Q: What does PBEsol on HSE06 geometries give for a vacancy of C next to a vacancy of Si in 4H-SiC in P63mc (4H polytype, charge -3, spin 1/2, on the hexagonal site of C and the quasi-cubic site of Si, about Cs symmetry, nucleus: Si with 4 C at 1.87 to 1.89 Å, 3.03 Å from the atom with the most spin) (remark: the isotropic part lacks core polarization)?
A: The isotropic ²⁹Si hyperfine coupling a is -21.1 MHz and the axial ²⁹Si hyperfine coupling b (A∥ = a + 2b) is -1.54 MHz.

Q: What does HSE06 give for the Ga(Si)–H(i) center in alpha-quartz SiO2 in #154 (charge +1, spin 1/2, about C1 symmetry, nucleus: Si with 4 O at 1.58 to 1.70 Å, 1.7 Å from the atom with the most spin) (remark: HSE06, which gave the structure, may spread the hole too far; the isotropic part lacks core polarization)?
A: The isotropic ²⁹Si hyperfine coupling a is 29.9 MHz and the axial ²⁹Si hyperfine coupling b (A∥ = a + 2b) is 0.66 MHz.

Task: estimate the r²SCAN on HSE06 geometries result for a B(i) center in diamond cubic Si (charge 0, spin 1/2, about Cs symmetry, nucleus: Si with 4 Si at 2.35 to 2.36 Å, 5.61 Å from the atom with the most spin, mean of 2 alike) (remark: this charge is never the stable one; the isotropic part lacks core polarization).
Answer: isotropic ²⁹Si hyperfine coupling a -24.3 MHz and axial ²⁹Si hyperfine coupling b (A∥ = a + 2b) -2.33 MHz

Task: estimate the HSE06 result for the Ti(Si)–V(N) center in beta-Si3N4 in #176 (charge -3, spin 1, on the N site with 3 Si at a mean 1.74 Å, about Cs symmetry, nucleus: Si with 4 N at 1.67 to 1.74 Å, 4.96 Å from the atom with the most spin, mean of 2 alike) (remark: the ground state is unsure; the isotropic part lacks core polarization).
Answer: isotropic ²⁹Si hyperfine coupling a -7.63 MHz and axial ²⁹Si hyperfine coupling b (A∥ = a + 2b) -0.51 MHz